Computed values

crystal; space group; system; method; remark; result
YInGa2N4; P2/m; -; PBEsol; doubtful: the gap is so narrow that the bands may be inverted; harmonic mean of the directional hole effective masses 0.510 m_e
ordered In0.25Ga0.25Al0.5P; Cm; -; LDA; -; harmonic mean of the directional hole effective masses 0.261 m_e
zinc-blende aluminium arsenide; F-43m; +0.8% (110) biaxial strain; RPBE; -; "harmonic mean of the directional hole effective masses 0.214 m_e; strain-induced change in total energy 1.288 meV per atom; half-trace of the in-plane stress tensor (compression negative) 1.068 GPa"
BaAl2TiO6; P4/mmm; -; PBE; -; harmonic mean of the directional hole effective masses 1.738 m_e
LaLuTa2O8; C2; -; PBE; -; harmonic mean of the directional hole effective masses 2.071 m_e
YAlN2; P3m1; on the lattice of YScN2; PBEsol; -; harmonic mean of the directional hole effective masses 0.385 m_e
LiCr2InF8; I422; +2.4% (001) biaxial strain; PBE; doubtful; harmonic mean of the directional hole effective masses 4.787 m_e
SrPbTi2O6; P4/mmm; -3% (001) biaxial strain; r2SCAN+rVV10; -; "harmonic mean of the directional hole effective masses 0.712 m_e; strain-induced change in total energy 30.05 meV per atom; half-trace of the in-plane stress tensor (compression negative) -13.94 GPa"
ordered W0.5Mo0.5S2; R3m; +1.5% (0001) biaxial strain; PBE+D3(BJ); -; "harmonic mean of the directional hole effective masses 0.597 m_e; strain-induced change in total energy 6.620 meV per atom; half-trace of the in-plane stress tensor (compression negative) 4.170 GPa"
bismuthyl bromide; P4/nmm; in the BiOCl lattice; LDA; doubtful; harmonic mean of the directional hole effective masses 0.981 m_e
Ba2YInSe5; Cmc2_1; +3% (001) biaxial strain; r2SCAN; -; "harmonic mean of the directional hole effective masses 0.593 m_e; strain-induced change in total energy 9.841 meV per atom; half-trace of the in-plane stress tensor (compression negative) 1.730 GPa"
Pb3Zr2O7; I4/mmm; under 6 GPa; r2SCAN; -; harmonic mean of the directional hole effective masses 0.538 m_e
Pb3Nb2SnO9; Cm; -; SCAN; doubtful; harmonic mean of the directional hole effective masses 2.684 m_e
Pb2LaNbO6; C2/m; -; AM05; doubtful; harmonic mean of the directional hole effective masses 0.831 m_e
PbZnSSe; Pmm2; -; GLLB-SC; -; harmonic mean of the directional hole effective masses 0.585 m_e
TiSiC2; P3m1; at 6 GPa; PBE; doubtful; harmonic mean of the directional hole effective masses 0.710 m_e
ScAl3O6; Cm; -; PBE; -; harmonic mean of the directional hole effective masses 2.422 m_e
wurtzite aluminium nitride; -; -; revPBE; -; harmonic mean of the directional hole effective masses 0.680 m_e
Y2ScGaN4; R-3m; -; LDA; -; "harmonic mean of the directional hole effective masses 0.569 m_e; arithmetic mean of the Voigt and Reuss shear moduli 92.39 GPa; VRH Young's modulus 240.2 GPa; single-crystal elastic constant C11 351.6 GPa; single-crystal elastic constant C12 143.1 GPa"
BaSnZr2O6; Pmm2; -1.2% biaxial strain in the (010) plane; PBE; doubtful; harmonic mean of the directional hole effective masses 2.181 m_e
ordered Hf0.5Zr0.25Ti0.25O2; P-42m; -; LDA; doubtful; harmonic mean of the directional hole effective masses 2.165 m_e
B2NP; P-6m2; -; PBE+D3(BJ); -; harmonic mean of the directional hole effective masses 0.105 m_e
SiGeO4; P1; -; SCAN; doubtful; harmonic mean of the directional hole effective masses 5.545 m_e
InGaO3; P6_3/mmc; +0.8% (0001) biaxial strain; PBE; -; "harmonic mean of the directional hole effective masses 1.592 m_e; strain-induced change in total energy 1.163 meV per atom; half-trace of the in-plane stress tensor (compression negative) 2.126 GPa"
GaAl2As3; P3m1; -; PBE; -; harmonic mean of the directional hole effective masses 0.163 m_e
ordered ZnS0.5Se0.5; P3m1; -4.5% (0001) biaxial strain, out-of-plane dimension fixed; MS2; -; harmonic mean of the directional hole effective masses 0.366 m_e
Ga2Al2SiO8; C2/m; +0.8% (001) biaxial strain; PBE; doubtful; harmonic mean of the directional hole effective masses 3.572 m_e
NaLiS2; P63/mmc; -; WC; -; harmonic mean of the directional hole effective masses 0.710 m_e
Sr2MgGe2O7 melilite; -; under uniaxial strain of +1% in the [001] direction; rSCAN; doubtful; harmonic mean of the directional hole effective masses 6.219 m_e
SrAgSBr; P4/nmm; -; LAK; doubtful; harmonic mean of the directional hole effective masses 1.295 m_e
Ga2AlNP2; Imm2; -; PBE; -; harmonic mean of the directional hole effective masses 0.194 m_e
ordered Hf0.5Zr0.5Ge0.5Sn0.5O4; I-4; -; PBE; -; harmonic mean of the directional hole effective masses 3.004 m_e